Simulation summary

Calculations on 1T-zirconium ditelluride (P-3m1, trigonal) with r2SCAN+rVV10 yield a Zr 4d projected DOS at the Fermi level (states/eV per Zr atom) of 0.32, a Te 5s projected DOS at the Fermi level (states/eV per Te atom) of 0.003 and a Te 5p projected DOS at the Fermi level (states/eV per Te atom) of 0.13. With r²SCAN, we obtain for ScTi3Pd12 intermetallic (P4/mmm, tetragonal) a cell volume per atom of 15 Å³ per atom. Calculations on BaMgAu2Ga intermetallic (I-4m2, tetragonal) with r²SCAN yield a volume-normalized absorption cross section of a small nanosphere in water (400–700 nm) of 25 μm²/μm³ and a volume-normalized absorption cross section of a small nanosphere in water (700–1350 nm) of 4.6 μm²/μm³. Calculations on C12H18Cl4N2OZn (P-1, triclinic) with r2SCAN+rVV10 yield a ⟨q_Bader⟩(N) of -1.17 e, a ⟨q_Bader⟩(H) of 0.27 e, a ⟨q_Bader⟩(Zn) of 1.16 e, a ⟨q_Bader⟩(C) of 0.02 e, a ⟨q_Bader⟩(O) of -1.23 e and a ⟨q_Bader⟩(Cl) of -0.69 e. Calculations on CN2O3Sc6 (C2/m, monoclinic) with r²SCAN yield a plasma frequency of 4.96 eV, an RMS Fermi velocity of 7.08 ×10⁵ m/s, a ρ_0λ product of 14.5 ×10⁻¹⁶ Ω m², a ħω_p,min of 4.47 eV, a highest plasma frequency ω_p in any direction of 5.25 eV and a product of resistivity and electron mean free path along the most favourable axis of 13.5 ×10⁻¹⁶ Ω m². With r²SCAN, we obtain for barium magnesium zinc germanide (BaMg2ZnGe) (I4mm, tetragonal) a minimum Zn–Ge interatomic distance of 2.59 angstrom, a minimum Mg–Ge interatomic distance of 2.81 angstrom and a minimum Ba–Ge interatomic distance of 3.49 angstrom. With r²SCAN, we obtain for YAuIn3 intermetallic (I4mm, tetragonal) an unscreened free-carrier plasma energy ħω_p of 4.02 eV, a smallest principal value of unscreened ħω_p of 2.47 eV, a lowest-energy plasmon of 11.43 eV, a plasmonic quality factor −ε_1/ε_2 at 633 nm of 0.12, a solar-weighted absorptance of an optically thick sample of 37 % and a visible light transmittance of a 10 nm film of 15 %. With r²SCAN, we obtain for scandium hafnium selenide (Sc2HfSe4) (Cmmm, orthorhombic) a real permittivity ε′ at 633 nm of 2.6 and an ε_2 at 633 nm of 1.7.